Task: estimate the r²SCAN with HSE06 band edges result for interstitial H in 2H-YCuO2 (P63/mmc).
Answer: luminescence band width at room temperature for capture of a hole by the defect with charge -1 0.46 eV

Task: estimate the r²SCAN+rVV10 with HSE06 band edges result for the V_In defect in In1 S3 Sc1 (Cmc2_1) (in the growth that favours it most).
Answer: formation energy (EF = Eg/2) 1.92 eV